When CrSiO3 (Pmma) is calculated with DFT-r2SCAN (remark: not the ground state), the net spin moment is 0.80 μB per atom.